Computed values

Q: What does r2SCAN give for Li8BC7 (#42) (near configuration)?
A: The a is 10.95 Å, the length of lattice vector b is 14.29 Å, the c-axis length is 9.757 Å and the shortest B–B distance is 1.531 Å.

Task: estimate the PBE+D3(BJ) result for a neutral Nb vacancy (next to 6 S) in NbSSe (P-6m2) (24-atom cell).
Answer: near-Fermi-level density of states (DOS, window half-width ≈ 0.4 eV) 0.624 states/eV per atom

Task: estimate the PET-OMat-S (machine-learned potential) result for Ni3FeLu2B4C2 (#21).
Answer: Hill-averaged shear modulus G_H 63.26 GPa, Hill Young's modulus E_H 170.7 GPa, ω_max(Γ) of the simulation cell 1255 1/cm, alloy formation enthalpy from the I4/mmm parent compounds LuNi2B2C and LuFe2B2C 0.208 meV per atom, Poisson's ratio (Hill) 0.349 and longitudinal sound speed in the polycrystalline material 5.670 km/s

Task: estimate the PBE result for Bi2Mo3Zr3 (#155).
Answer: a 7.659 Å and c-axis length 9.405 Å

Q: What does PBE give for ZrHfBa2O6 (#123) (remark: doubtful: it includes the strain energy of another functional's geometry)?
A: The ΔE_f is -3.29 eV atom⁻¹.

Task: estimate the LDA result for an I(Se) center (site 2 of 3) in a sheet of Mo2W2S5Se3 (doped with 16.7% iodine).
Answer: net μ_spin per cell 1 Bohr magnetons and largest atomic spin magnetic moment 0.509 Bohr magnetons

Q: What does r2SCAN give for ThCr2B6 (Immm)?
A: The ΔE_f is -0.56 eV atom⁻¹.

Task: estimate the optB86b-vdW result for a two-dimensional (2D) nanosheet of bulk Janus 3R-MoSSe (layer number N = 1) (remark: doubtful).
Answer: E_vac − E_VBM 6.16 eV

Q: What does GFN1-xTB (tight binding) give for a two-dimensional (2D) nanosheet of WSeS?
A: The ω_max(Γ) of the simulation cell is 421.8 1/cm.

Q: What does PET-OMat-S (machine-learned potential) give for TaVC2 (#166)?
A: The ΔE_f is -0.52 eV atom⁻¹.

Task: estimate the PBEsol result for a neutral V(Hf) center in ordered Hf0.5Zr0.5O2 (#11) (24-atom simulation cell, with respect to the elemental phases).
Answer: defect formation enthalpy ΔH_f 14.23 eV

Q: What does PBEsol give for ZnK4P2 (11-20) (#166) (film thickness 5.6 Å)?
A: The E_vac − E_VBM is 2.04 eV.

Task: estimate the MACE-MPA-0+D3(BJ) (machine-learned potential) result for a Ge(Ga) center in AlGaIn2O6 (#187) (1 in every 4 substituted).
Answer: ΔE_sub 1.18 eV

Task: estimate the HSE06@PBE result for a (10-10) film of ZnS (about 10 Å thick, with Te for the outermost S).
Answer: E_vac − E_VBM 4.93 eV

Task: estimate the RPBE+D3 result for a two-dimensional (2D) nanosheet of ordered InSe0.5S0.5 (#160) (2 monolayers) (remark: doubtful).
Answer: E_vac − E_VBM 5.84 eV

Q: What does PBE give for the (101) surface of SrCo2As2 (I4/mmm) (3.8 Å film)?
A: The largest atomic spin magnetic moment is 0.902 Bohr magnetons.

Task: estimate the PBE result for CoRuTaTi (110) (#99) (film thickness 8.7 Å).
Answer: average distance from each atom to its closest neighbor 2.562 Å, film thickness (nucleus to nucleus) 6.646 Å and shortest nearest-neighbor distance 2.413 Å

Q: What does PBE give for a B(C) center in LiC6 (#65) (1 in every 24 substituted)?
A: The near-Fermi-level density of states (DOS, window half-width ≈ 0.4 eV) is 0.146 states/eV per atom.

Q: What does PBEsol give for a neutral V(Hf) center (site 1 of 2) in Hf3Al4C6 (#166) (calculated in a cell of 52 atoms)?
A: The near-Fermi-level density of states (DOS, window half-width ≈ 0.4 eV) is 0.241 states/eV per atom.

Task: estimate the PBEsol result for the (110) face of tetra-auricupride (CuAu) (film thickness 8.0 Å).
Answer: near-Fermi-level density of states (DOS, window half-width ≈ 0.2 eV) 0.289 states/eV per atom

Q: What does r2SCAN give for MoTa (100) (#65) (film thickness 11.2 Å)?
A: The near-Fermi-level density of states (DOS, window half-width ≈ 0.2 eV) is 1.078 states/eV per atom.

Task: estimate the BLYP result for Ti2HfN3 (10-10) (#164) (film thickness 7.9 Å).
Answer: near-Fermi-level density of states (DOS, window half-width ≈ 0.2 eV) 0.513 states/eV per atom

Q: What does PBE give for a neutral V(Zn) center (site 1 of 3) in ordered Cd0.25Zn0.75O (#156) (calculated in a cell of 32 atoms) (remark: doubtful: the moment doesn't fit the electron count, so bands are partly filled on this k-mesh)?
A: The net μ_spin per cell is 1.767 Bohr magnetons and the largest atomic spin magnetic moment is 0.294 Bohr magnetons.

Task: estimate the SevenNet-l3i5+D3(BJ) (machine-learned potential) result for a neutral Cu(i) center in GeSi2N4 (#11) (28-atom simulation cell, with respect to the elemental phases).
Answer: defect formation enthalpy ΔH_f 2.05 eV